First-principles data

Compound  Symmetry  Case  Method  Computed widest gap near the Fermi level [eV]  Computed gap between filled and empty levels [eV]  measured
ordered Ge<sub>0.25</sub>Si<sub>0.75</sub>O<sub>2</sub>  Cmmm, no. 65  neutral missing O atom (site 2 of 3), 24 atoms per supercell  r²SCAN  3.538  3.538  -
N1 O2 Sr1 Ta1  C2/m, no. 12  La incorporated on the Sr sublattice (site 1 of 2), 1-in-8 replacement  r2SCAN+rVV10  1.656  0.000  undoped N1 O2 Sr1 Ta1 (I4/mcm): optical gap = 2.1 eV (powder, diffuse reflectance onset)
As2 Au1 Ba1 In1  P3m1, no. 156  -  HSEsol  0.206  0.206  -
ordered W<sub>0.25</sub>Mo<sub>0.75</sub>Se<sub>2</sub>  P-6m2, no. 187  neutral missing Se atom (site 3 of 4), 36 atoms per supercell  LDA  0.249  0.249  -